Simulation summary

Crystal	Space group	Case	Theory	Remark	Result	measured
B5Ca3La3O15	P6_3mc, No. 186	at 600 K	r2SCAN meta-GGA	-	a-axis κ_ph within one 100 nm crystallite 1.2 W/(m·K); κ_L ∥ b (within one 100 nm grain) 1.2 W/(m·K); κ_L ∥ c (within one 100 nm grain) 1.3 W/(m·K)	-
Cu2C5NH4SBr	Pc, No. 7	-	r2SCAN meta-GGA	-	square of the largest thickness-shear coupling factor k 1.6 %; highest e_31,f under substrate clamping 0.19 C m⁻²; highest figure of merit for piezoelectric energy harvesting 0.81 GPa	-
BaSrTa2O7	Immm	-	r2SCAN meta-GGA	-	high-frequency relative permittivity 4.28; ε_0 − ε_∞ 43.4; refractive index (RI) 2.07; optical birefringence 0.073; normal-incidence reflectance below the band gap 0.121; electronic polarizability volume 19.8 Å³ per formula unit	-
AgSSb	Pnma, No. 62	mobile electrons	HSE06+SOC	-	absolute Seebeck coefficient S(T = 900 K) at doping level N = 1e+18 cm⁻³ -288 uV/K; absolute Seebeck coefficient S(T = 900 K) at doping level N = 1e+19 cm⁻³ -419 uV/K; absolute Seebeck coefficient S(T = 900 K) at doping level N = 1e+20 cm⁻³ -237 uV/K; absolute Seebeck coefficient S(T = 900 K) at doping level N = 1e+21 cm⁻³ -67 uV/K	-
BBaCuNdO5	P4bm, No. 100	-	r2SCAN meta-GGA	-	average Ba vibrational frequency ω_av 102 cm-1; average Nd vibrational frequency ω_av 142 cm-1; average Cu vibrational frequency ω_av 216 cm-1; average B vibrational frequency ω_av 881 cm-1; average O vibrational frequency ω_av 419 cm-1	-
zinc-blende gallium(III) antimonide	-	-	r2SCAN and r2SCAN+rVV10	-	high-frequency relative permittivity 15.2; ε_0 − ε_∞ 1.09; refractive index (RI) 3.90; optical birefringence 0.000; normal-incidence reflectance below the band gap 0.350; electronic polarizability volume 11.2 Å³ per formula unit	electronic permittivity 14.4 (cubic), refractive index 3.843 (at 10600 nm)
B4GeO7	Pmn2_1, No. 31	-	r2SCAN meta-GGA	-	max. polar LO freq. 1361 cm-1	-
As4Hf2NiPd3Zr	Pm, No. 6	-	HSE06+SOC	-	Seebeck coefficient along the maximum-conductivity direction at zero doping and T = 300 K -9 uV/K; Seebeck coefficient along the maximum-conductivity direction at zero doping and T = 600 K 6 uV/K; Seebeck coefficient along the maximum-conductivity direction at zero doping and T = 900 K 19 uV/K; S (undoped, second-best conducting axis, 300 K) -14 uV/K; S (undoped, second-best conducting axis, 600 K) -17 uV/K; S (undoped, second-best conducting axis, 900 K) -21 uV/K	-
Na2PdF4 (sodium palladium fluoride)	P2_1/c, No. 14	-	r2SCAN meta-GGA	-	Fröhlich α (holes) 10.5; effective LO phonon energy ħω_LO 34 meV	-
BaGa2O4	Ama2	holes	HSE06+SOC	-	absolute Seebeck coefficient S(T = 600 K) at doping level N = 1e+18 cm⁻³ 790 uV/K; absolute Seebeck coefficient S(T = 600 K) at doping level N = 1e+19 cm⁻³ 592 uV/K; absolute Seebeck coefficient S(T = 600 K) at doping level N = 1e+20 cm⁻³ 395 uV/K; absolute Seebeck coefficient S(T = 600 K) at doping level N = 1e+21 cm⁻³ 204 uV/K	-
Rh2As	Pnma	-	r2SCAN meta-GGA	-	formation energy from the elements -0.4 eV atom⁻¹	-
TiSn2O4 (titanium tin oxide)	P4_2/mbc, No. 135	at 300 K	r2SCAN meta-GGA	-	v_median of heat carriers along the axis of smallest κ 2.0 km/s; κ-weighted median phonon lifetime for transport along the least conductive direction 14 ps	-
beta-tin difluoride	-	-	r2SCAN meta-GGA	-	E_hull 8 meV/atom; atomisation energy per atom 4.07 eV atom⁻¹; density 4.75 g/cm3; heat of formation with spin-orbit effects included -2.387 eV atom⁻¹	SnF2 (C2/c): cohesive energy 3.81 eV per atom (heats of formation), formation enthalpy -648.5 kJ/mol (298.15 K); SnF2 (monoclinic, C2/c): density 4.8749 g/cm³ (single crystal, 293 K, buoyancy)
intermetallic ZrRhBi	F-43m, No. 216	-	r2SCAN+SOC	The undoped crystal's own electrons and holes change the coefficient by 10 μV/K or more up to 10¹⁸ per cm³ at 900 K, and the second set's often at heavier doping and lower temperature too. Those values hang on the gap, and on giving electrons and holes the same relaxation time. HSE06 gives these bands a gap of 1.25 eV	intrinsic thermopower at 600 K 306 uV/K; intrinsic thermopower at 900 K 161 uV/K	-
CaGaGeNSr	P2_1/m, No. 11	-	r2SCAN+SOC	The undoped crystal's own electrons and holes change the coefficient by 10 μV/K or more up to 10¹⁸ per cm³ at 300 K, up to 10¹⁹ at 600 K and up to 10²⁰ at 900 K, and the second set's often at heavier doping and lower temperature too. Those values hang on the gap, and on giving electrons and holes the same relaxation time. r2SCAN usually makes a gap too narrow. HSE06 gives these bands a gap of 0.49 eV	Seebeck coefficient along the maximum-conductivity direction at zero doping and T = 300 K 279 uV/K; Seebeck coefficient along the maximum-conductivity direction at zero doping and T = 600 K 186 uV/K; Seebeck coefficient along the maximum-conductivity direction at zero doping and T = 900 K 158 uV/K; S (undoped, second-best conducting axis, 300 K) -283 uV/K; S (undoped, second-best conducting axis, 600 K) -204 uV/K; S (undoped, second-best conducting axis, 900 K) -172 uV/K	-
BiFeIn2O6 (bismuth iron indium oxide)	R3, No. 146	-	r2SCAN+U	-	√⟨u²⟩ per Cartesian component for Bi at 0 K 0.031 angstrom; √⟨u²⟩ per Cartesian component for Fe at 0 K 0.040 angstrom; √⟨u²⟩ per Cartesian component for In at 0 K 0.033 angstrom; √⟨u²⟩ per Cartesian component for O at 0 K 0.058 angstrom	-